Computed values

r2SCAN+rVV10 run on amorphous ZrO2-La2O3-BaO (molar ratio 66.7:23.5:9.9) (remark: a learned potential made the glass; this method failed its lab check; its conductivities tend to be low) finished: Allen-Feldman thermal conductivity at 300 K = 0.778 W m⁻¹ K⁻¹, thermal diffusivity D at T = 300 K = 0.349 mm²/s
r²SCAN run on amorphous Se55As27Ge18 (remark: a learned potential made the glass) finished: ε(0) = 10.333
r2SCAN+rVV10 run on amorphous SiO2-ZrO2-ZnO (molar ratio 66:23:11) (remark: a learned potential made the glass) finished: high-frequency relative permittivity (ε∞) = 2.75, static permittivity εs = 7.11
HSE06 run on amorphous Se73Ge27 (remark: a learned potential made the glass) finished: calculated Eg excluding tail states = 2.354 eV
HSE06 run on amorphous HfO2, Cl on O's site, mean over sites (remark: this method missed its lab check; a learned potential made the glass; only 1 of 6 sites gave a value) finished: Et − EV, vertical transition 0 → -1 = 5.47 eV, vertical charge transition level below the CBM, charge 0 to -1 = 0.25 eV
r2SCAN+rVV10 run on amorphous C57H43 at 1.752 g/cm³ (remark: a learned potential made the glass; this method failed its lab check; its conductivities tend to be low) finished: Allen-Feldman thermal conductivity at 300 K = 0.925 W m⁻¹ K⁻¹, thermal diffusivity D at T = 300 K = 0.510 mm²/s
r2SCAN+rVV10 run on amorphous ZrO2-SiO2-TeO2 (molar ratio 32:17:51) (remark: a learned potential made the glass) finished: high-frequency relative permittivity (ε∞) = 4.07, static permittivity εs = 15.8
r2SCAN+rVV10 run on amorphous In2O3-Al2O3 (molar ratio 60:40) (remark: a learned potential made the glass; this method failed its lab check; its conductivities tend to be low) finished: vibrational thermal conductivity at 100 K in the Allen–Feldman model = 0.409 W m⁻¹ K⁻¹, vibrational thermal conductivity at 150 K in the Allen–Feldman model = 0.556 W m⁻¹ K⁻¹, vibrational thermal conductivity at 200 K in the Allen–Feldman model = 0.661 W m⁻¹ K⁻¹, vibrational thermal conductivity at 250 K in the Allen–Feldman model = 0.735 W m⁻¹ K⁻¹, vibrational thermal conductivity at 400 K in the Allen–Feldman model = 0.855 W m⁻¹ K⁻¹, vibrational thermal conductivity at 500 K in the Allen–Feldman model = 0.893 W m⁻¹ K⁻¹
r2SCAN+rVV10 run on amorphous SnO2-SiO2-WO3 (molar ratio 50:30:20) (remark: a learned potential made the glass) finished: average Born effective charge of O = -1.85 e, average Born effective charge of Si = 3.41 e, average Born effective charge of Sn = 4.08 e, average Born effective charge of W = 4.93 e
r2SCAN+rVV10 run on amorphous HfO2-SrO-SiO2-ZrO2 (molar ratio 52:19:18:11) (remark: a learned potential made the glass) finished: specific mass = 6.65 g cm⁻³
r2SCAN+rVV10 run on amorphous Te32Ge31Se30Sb7 (remark: a learned potential made the glass; this method failed its lab check; its conductivities tend to be low) finished: Allen-Feldman thermal conductivity at 300 K = 0.144 W m⁻¹ K⁻¹, thermal diffusivity D at T = 300 K = 0.115 mm²/s
r2SCAN+rVV10 run on amorphous Ta44Zr33Al23 oxide (remark: a learned potential made the glass; this method failed its lab check; its conductivities tend to be low) finished: vibrational thermal conductivity at 100 K in the Allen–Feldman model = 0.395 W m⁻¹ K⁻¹, vibrational thermal conductivity at 150 K in the Allen–Feldman model = 0.553 W m⁻¹ K⁻¹, vibrational thermal conductivity at 200 K in the Allen–Feldman model = 0.671 W m⁻¹ K⁻¹, vibrational thermal conductivity at 250 K in the Allen–Feldman model = 0.758 W m⁻¹ K⁻¹, vibrational thermal conductivity at 400 K in the Allen–Feldman model = 0.905 W m⁻¹ K⁻¹, vibrational thermal conductivity at 500 K in the Allen–Feldman model = 0.953 W m⁻¹ K⁻¹